Simulation summary

* SiH3Cl adsorbed on Si-terminated CoSi2(111) precovered with 2.7 Me-amd per nm², 1.49 nm² cell, Me-amd: N,N'-dimethylacetamidinate: rev-vdW-DF2 (remark: this method missed its lab check on clean surfaces; the layer has a lower arrangement that the search missed; the clean surface's cell may differ in width) weakening of adsorption relative to the clean surface (positive if weaker) -0.26 eV
* CH3CH2O on acac-precovered Mo(110) (2.3 acac/nm²), 1.75 nm² cell, acac: acetylacetonate: rev-vdW-DF2 (remark: this method missed its lab check on clean surfaces; the layer has a lower arrangement that the search missed; the clean surface's cell may differ in width) weakening of adsorption relative to the clean surface (positive if weaker) 0.18 eV
* atomic N on Cp-precovered Ru(0001) (1.9 Cp/nm²), in-plane cell area 1.59 nm²: r²SCAN+rVV10//rev-vdW-DF2 (remark: the same calculation in rev-vdW-DF2 missed its lab check on clean surfaces; the clean surface's cell may differ in width) weakening of adsorption relative to the clean surface (positive if weaker) 0.03 eV
* O adatom on Rh(211) with 1.7 MeCp per nm² preadsorbed, in-plane cell area 1.78 nm²: r²SCAN+rVV10//rev-vdW-DF2 (remark: the same calculation in rev-vdW-DF2 missed its lab check on clean surfaces; the layer has a lower arrangement that the search missed; the slab's lower magnetic state isn't used; the clean surface's cell may differ in width) weakening of adsorption relative to the clean surface (positive if weaker) -0.05 eV
* adsorbed AlCl3 on Me-amd-precovered (3.0 nm⁻²) Al/Ni-terminated NiAl(110), 1.64 nm² cell, Me-amd: N,N'-dimethylacetamidinate: optB88-vdW//rev-vdW-DF2 (remark: the same calculation in rev-vdW-DF2 missed its lab check on clean surfaces; the clean surface's cell may differ in width) weakening of adsorption relative to the clean surface (positive if weaker) 0.82 eV
* SiH2CH3 adsorbed on Co/Si-terminated CoSi(100) precovered with 1.9 (EtCp) per nm², in-plane cell area 1.56 nm²: RPBE//rev-vdW-DF2 (remark: the same calculation in rev-vdW-DF2 missed its lab check on clean surfaces; the clean surface's cell may differ in width) weakening of adsorption relative to the clean surface (positive if weaker) -0.03 eV
* atomic H adsorbed on Al-terminated RuAl(100) precovered with 11.2 H per nm², 1.61 nm² cell: rev-vdW-DF2 (remark: this method missed its lab check on clean surfaces; the clean surface's cell may differ in width) weakening of adsorption relative to the clean surface (positive if weaker) -0.04 eV
* SiH3CH3* on Si-terminated C54-TiSi2(111) with 3.7 preadsorbed N(CH3)2* per nm², in-plane cell area 1.36 nm²: optB88-vdW//rev-vdW-DF2 (remark: the same calculation in rev-vdW-DF2 missed its lab check on clean surfaces; it binds differently on the clean surface) weakening of adsorption relative to the clean surface (positive if weaker) 0.02 eV
* adsorbed MoO2Br2 on the Si-terminated (110) surface of Mo3Si at a preadsorbed Si coverage of 17.7 atoms nm⁻², in-plane cell area 1.35 nm²: r²SCAN+rVV10//rev-vdW-DF2 (remark: the same calculation in rev-vdW-DF2 missed its lab check on clean surfaces; the surface itself rearranges; an adsorbed state may be short-lived; it may split as it lands; the search may have missed a lower arrangement of the layer) weakening of adsorption relative to the clean surface (positive if weaker) 0.95 eV
* O atom on Ir(111) precovered with 2.5 N,N′-dimethylacetamidinate (Me-amd) groups per nm², 1.61 nm² cell, Me-amd: N,N'-dimethylacetamidinate: r²SCAN+rVV10//rev-vdW-DF2 (remark: the same calculation in rev-vdW-DF2 missed its lab check on clean surfaces; the clean surface's cell may differ in width) weakening of adsorption relative to the clean surface (positive if weaker) -0.05 eV
* SiH2Cl on NiSi(111) with mixed Ni/Si termination and a dmap precoverage of 1.9 per nm², 1.54 nm² cell, dmap: 1-dimethylamino-2-propoxide: optB88-vdW//rev-vdW-DF2 (remark: the same calculation in rev-vdW-DF2 missed its lab check on clean surfaces; the layer has a lower arrangement that the search missed; the clean surface's cell may differ in width) weakening of adsorption relative to the clean surface (positive if weaker) 0.02 eV
* AlCl3 on Al3Ta(110) with Al termination and an F precoverage of 15.1 per nm², in-plane cell area 1.4 nm²: optB88-vdW//rev-vdW-DF2 (remark: the same calculation in rev-vdW-DF2 missed its lab check on clean surfaces; the surface itself rearranges; the layer rearranges into a lower form than its reference; it may split as it lands; the search may have missed a lower arrangement of the layer; may include a further rebuilding of the surface; it binds differently on the clean surface) weakening of adsorption relative to the clean surface (positive if weaker) 0.65 eV
* adsorbed Ru(CO)4 on the mixed Ru/Si-terminated (110) surface of CsCl-type RuSi with a precoverage of 4.1 I atoms per nm², in-plane cell area 0.97 nm²: r²SCAN+rVV10//rev-vdW-DF2 (remark: the same calculation in rev-vdW-DF2 missed its lab check on clean surfaces; it may split as it lands) weakening of adsorption relative to the clean surface (positive if weaker) 1.07 eV
* Al(CH3)2Cl on dmap-covered Al-terminated θ-CuAl2(001) (2.2 dmap per nm²), 1.83 nm² cell, dmap: 1-dimethylamino-2-propoxide: optB88-vdW//rev-vdW-DF2 (remark: the same calculation in rev-vdW-DF2 missed its lab check on clean surfaces; the surface itself rearranges; the clean surface's cell may differ in width; it binds differently on the clean surface) weakening of adsorption relative to the clean surface (positive if weaker) -0.10 eV